At the transition-state theory on ωB97M(2)//PBE0-D3(BJ) level, the gas-phase reaction WHBr4 → WBr3 + HBr (remark: not checked against measurements; the products need a change of spin) shows a decadic logarithm of k∞ in s⁻¹ at a temperature of 200 °C of -7.1, a decadic logarithm of k∞ in s⁻¹ at a temperature of 300 °C of -3.4 and a decadic logarithm of k∞ in s⁻¹ at a temperature of 400 °C of -0.8.
According to transition-state theory on r²SCAN+rVV10, the reaction SiMe3Cl → SiMe3* + Cl* (SiMe3Cl = chlorotrimethylsilane) on amorphous HfO2 with 6.7 OH per nm² (1.19 nm² cell, gas at 10 Pa) (remark: this method missed its lab check on sticking probabilities; a lower path may exist; one patch of a glass that a learned potential made; with estimated vibrations) has a log10 of the attempt frequency for reaction from the adsorbed state in s⁻¹ at 250 °C of 11.2 and a lg(k/s⁻¹) for the reaction starting from the adsorbed state, 250 °C of 2.2.
According to r²SCAN on r²SCAN+rVV10 geometries, a C atom (bonded to 3 H and C; one of 3 alike) of intact adsorbed (2,4-dimethylpentadienyl)(ethylcyclopentadienyl)ruthenium on bare Mo(110) (coverage 0.89 per nm²) (remark: partly dissociated, with a bond stretched by over 18%) has a C Bader charge (ground state) of 0.02 e and an initial-state C 1s CLS range over like atoms (max − min) of 0.26 eV.
According to r2SCAN, Y2Rh3Ge (space group R-3m) (remark: not checked against measurements) has a (ρ₀λ)_a, constant mean free path of 20.1 ×10⁻¹⁶ Ω m², a ρλ along the c axis at constant λ of 8.16 ×10⁻¹⁶ Ω m² and a (ρ₀λ)_avg, average over transport directions, constant mean free path of 13.5 ×10⁻¹⁶ Ω m².
According to PW6B95-D3(BJ)//ωB97X-D3(BJ), the vapor-phase conversion of MoF6 and SiH2I2 into MoF5I and SiH2FI by exchange of ligands (remark: not checked against measurements) has a ΔH‡(298 K) relative to separated reactants on the singlet surface of 75.8 kJ mol⁻¹.
At the r²SCAN+rVV10 level, the reaction Ru(EtCp)* + H2 → RuH* + EtCpH on hydroxylated monoclinic ZrO2(-111), with 4.5 bridging OH per nm², carrying the product of O-H* + Ru(EtCp)2 → O-Ru(EtCp)* + EtCpH (1.33 nm² supercell) (remark: not checked against measurements; the precursor's own reaction is doubtful) shows a ΔE_rxn (separated reactants → adsorbed products) of -0.22 eV, a reaction energy from the separated reactants to the separated products of 2.72 eV and a reaction energy for desorption of the gaseous product of 2.94 eV.
At the HSE06 level, a nearest-neighbor B(Si)–Vac(Si) pair in zinc-blende SiGe (an ordered alloy, charge -1, spin 1, about Cs symmetry, nucleus: Ge with 3 Si at 2.42 to 2.43 Å, 3.54 Å from the atom with the most spin, mean of 2 alike) shows a Voronoi spin population of the atom of 0.330 electrons, a s-projected spin magnetization within the atom's PAW sphere of 0.057 electrons, a site-projected net spin of p character (PAW sphere) of 0.140 electrons and an integrated d spin density inside the atomic PAW sphere of 0.001 electrons.
At the ωB97X-D3(BJ) level, gaseous RuF2(NH2) (name: amidodifluororuthenium) (remark: a ground state's spin is unsure) shows a Ru–F interatomic distance (central atom to ligand) of 1.853 Å, a Ru–N distance of 1.805 Å, a F-Ru-F bond angle of 126 deg and a F–Ru–N angle of 117 deg.
According to HSE06 on r²SCAN geometries, an O atom (bonded to 3 In and 1 Zn; 3.18 Å from the defect) at an O vacancy (charge +2; the missing O was bonded to 1 In and 3 Zn; nearest metals Zn at 2.0 Å, In at 2.3 Å, Zn at 2.4 Å, Zn at 2.5 Å and In at 3.6 Å) in a-In–Ga–Zn–O with cation ratio In:Ga:Zn = 5:1:6 (remark: such values missed their lab check; a learned potential made the glass) has a ¹⁷O NMR quadrupolar coupling parameter C_Q of 2.76 MHz.
At the r²SCAN+rVV10 level, the tetragonal (P42/nmc) phase of Hf0.5Zr0.5O2 doped with Al on 12.5% of cation sites, with 3.12% of the O sites vacant for charge compensation (in-plane lattice fixed to the polar phase's (111) plane at -2% biaxial strain, most stable orientation of this phase, one Hf14Zr14Al4O62 special quasirandom structure) (remark: this method missed its lab check; the tetragonal cell is distorted, and is tetragonal only on average) shows an orientationally averaged static dielectric constant, clamped cell of 24.3, a strain-clamped static relative permittivity normal to the film, c axis at about 55° to the normal of 24.2, an ε_min^S (static, smallest principal value) of 20.2, an intermediate principal value of the clamped static dielectric tensor of 24.3 and a highest principal component of the static clamped-strain permittivity of 28.4.
At the RPBE//r²SCAN+rVV10 level, the reaction O-SiH2(NEt2)* + H → O-SiH2(NEtCHMe)* + H2 (hydrogen abstraction by a radical; following O-H* + SiH2(NEt2)2 → O-SiH2(NEt2)* + HNEt2; the grafted Si is bonded to one O of the surface) on (101)-oriented alpha-cristobalite SiO2 with a silanol number of 4.9 OH/nm2 (all single silanols) (1.63 nm² supercell) (remark: not checked against measurements) shows a reaction energy from separated reactants to separated products of -0.57 eV, a reaction energy from isolated reactants to adsorbed products (before desorption) of -0.57 eV and a ΔE for desorption of the volatile product of 0.01 eV.
According to r²SCAN+rVV10, HfCl4 adsorbed on a full inhibitor layer of butanethiol (bound by BuSH → C4H9* + S* + ½ H2; 2.7 per nm²) on clean (110) facet of W (1.48 nm² supercell) has a shortest distance from the molecule's Hf to an inhibitor's H of 2.91 Å, a vertical distance of the precursor's Hf above the undisturbed layer's highest heavy atom of 1.3 Å and a net Bader charge of the adsorbed molecule of -0.02 e.
At the r²SCAN-D4//ωB97X-D3(BJ) level, an intermediate formed when Ni(CH2CHCH2)2 undergoes gas-phase ligand exchange with SiH2Cl2 to yield Ni(CH2CHCH2)Cl and SiH2ClCH2CHCH2 (singlet, whose only reacting bonds are the old Ni-C and the new Ni-Cl and the new Si-C, off the path) (remark: not checked against measurements) shows an enthalpy relative to the separated reactants at 298 K of 33.1 kJ mol⁻¹.
According to rev-vdW-DF2, an ordered monolayer of the thiol C10H5F17S (R-SH → RS* + ½ H2, R = 1H,1H,2H,2H-perfluorodecyl) on bare Au(111) (3.43 molecules per nm², 1 per cell) (remark: this kind of calculation missed its lab check; without the metal adatoms that real thiolates bind; such changes were mostly too negative; without the herringbone reconstruction) has a change in work function after coating (Δφ) of -0.13 eV.
At the HSE06 level, a vacancy of As in zinc-blende GaAs (space group F-43m) (charge 0, spin 1/2, about Cs symmetry, nucleus: As with 4 Ga at 2.45 to 2.49 Å, 2.49 Å from the atom with the most spin) (remark: this charge is never the stable one; the isotropic part lacks core polarization; in a test radical the isotropic part was over 25% off the all-electron value) shows a ⁷⁵As principal hyperfine coupling constant of smallest magnitude of 92.7 MHz, an intermediate-magnitude principal value of the ⁷⁵As hyperfine tensor of 96.1 MHz and a largest-magnitude principal value of the ⁷⁵As hyperfine tensor of 137 MHz.
According to rev-vdW-DF2, the reaction Ru(chd)(CO)3(g) + SiCl4(g) + H2(g) → RuSi(s) + C6H6(g) + 3 CO(g) + 4 HCl(g) (chd: 1,3-cyclohexadiene) (remark: this method missed its lab check, putting depositions too far uphill) has a ΔE_elec of reaction of 4.37 eV, a reaction Gibbs energy at 200 °C with all gaseous species at partial pressures of 1 bar of 0.53 eV, a reaction Gibbs energy at 300 °C with all gaseous species at partial pressures of 1 bar of -0.19 eV and a reaction Gibbs energy at 400 °C with all gaseous species at partial pressures of 1 bar of -0.90 eV.
According to HSE06, a nearest-neighbor C(B)–Vac(B) pair in zinc-blende BN (lowest formation energy configuration for each q) (remark: not checked against measurements) has a relaxation volume of the defect with charge -1, electron chemical potential at the VBM of 0.3 Å³, a relaxation volume (charge state -1, electron reservoir at the CBM) of -0.2 Å³, a minimum dE_f/dε over defect orientations for biaxial tensile strain in the (001) plane, q = -1, EF at the VBM of -63 meV/%, a max. slope of formation energy vs. (001) biaxial tensile strain across orientational variants of the defect, q = -1, EF = VBM of 12 meV/%, a dE_f/dε for uniaxial stress ∥ [110] (ε > 0 in tension, q = -1, EF = E_VBM, min. over orientations) of -38 meV/% and a max. dE_f/dε over orientations (uniaxial stress ∥ [110], tensile ε > 0, q = -1, EF = E_VBM) of 39 meV/%.
At the scalar-relativistic r²SCAN level, an isolated system of one neutral helium atom and one neutral sulfur atom (lowest-lying state found, unrestricted orbitals) shows a mean-square total spin ⟨S²⟩ at a distance of 0.25 Å of 0.00, a mean-square total spin ⟨S²⟩ at a distance of 0.3 Å of 0.00, a mean-square total spin ⟨S²⟩ at a distance of 0.35 Å of 0.00, a mean-square total spin ⟨S²⟩ at a distance of 0.4 Å of 0.00, a mean-square total spin ⟨S²⟩ at a distance of 0.45 Å of 0.00 and a mean-square total spin ⟨S²⟩ at a distance of 0.5 Å of 0.00.
At the r2SCAN level, an O atom (bonded to 2 Ga and 1 Zn; to 2 Ga and 2 Zn without the defect; 3.00 Å from the defect) at an O vacancy holding one H (charge -1; as H on metal; the missing O was bonded to 1 Ga and 3 Zn; nearest metals Zn at 1.5 Å, Zn at 1.6 Å, Zn at 1.8 Å, Zn at 2.0 Å and Zn at 3.3 Å) in a-GaZnO (Ga:Zn = 1:2) (remark: such values missed their lab check; a learned potential made the glass; metals trap two of the electrons, and in HSE06 such forms are almost never as stable as charge +1) shows a ¹⁷O NMR quadrupolar coupling parameter C_Q of 4.73 MHz and a quadrupolar asymmetry of 0.40.
At the r2SCAN level, an O atom (bonded to 3 In and 1 Zn at 2.07 to 2.25 Å) in InGaZnO4 quenched into the amorphous state at 3 K ps⁻¹ (no defects, quench #3) (remark: such values missed their lab check; a learned potential made the glass) shows a ¹⁷O NMR quadrupolar coupling parameter C_Q of -1.74 MHz and a quadrupolar asymmetry of 0.41.
At the PBEsol on HSE06 geometries level, a nearest-neighbor O(i)–O(i) pair in 4H-SiC (space group P63mc) (4H polytype, charge -1, spin 1/2, about C1 symmetry, nucleus: C with 4 Si at 1.86 to 1.90 Å, 2.92 Å from the atom with the most spin) (remark: this charge is never the stable one) shows an isotropic ¹³C hyperfine coupling constant of 7.98 MHz, an anisotropic ¹³C HFC A_aniso (A∥ = A_iso + 2A_aniso) of 3.46 MHz and a Voronoi spin population of the atom of 0.031 electrons.
According to LC-ωPBE-D3(BJ)/SMD//B3LYP-D4, the aqueous oxidation of the Ge-H bond of GeH(GeH3)(OH)-H (a cluster model of germanium) by H2O2 (3 further explicit waters, etchant at 1 mol/L, one-step oxidation) (remark: this method missed its lab check; B3LYP-D4 and ωB97M-V disagree, so the saddle may be misplaced; ωB97M-V's barriers for Ge and SiGe are far above those from measured etch rates) has an activation free energy at 25 °C (largest rise from the reactants or any earlier minimum) of 183.9 kJ mol⁻¹ and a per-bond log10 TST rate (rate in s⁻¹) for 1 M etchant at T = 25 °C of -19.4.
According to LAK on r²SCAN geometries, an In atom (bonded to 6 O at 2.11 to 2.46 Å) in a-In–Ga–Zn–O with cation ratio In:Ga:Zn = 4:1:1 (no defects, quench #3) (remark: such values missed their lab check, which had only other elements; a learned potential made the glass) has a ¹¹⁵In quadrupole coupling C_Q (eQV_zz/h) of 261 MHz.
According to r²SCAN-D4/SMD//B3LYP-D4 with no outer waters and a literature proton hydration energy, the ionization of [Ru(NO3)(H2O)5]²⁺ in water to H⁺ and the conjugate base [Ru(NO3)(OH)(H2O)4]⁺ (ligand, in any protonation state: nitrate) (remark: the same calculation in ωB97M-V/SMD missed its lab check; the method's mean absolute error on like measurements is 4.0 log units; a structure keeps a stray imaginary mode) has a dissociation constant (pKa, 25 °C) of -3.8.